- IrP3O9 in Cc: DFT-r2SCAN elastic constant C46 18.5 GPa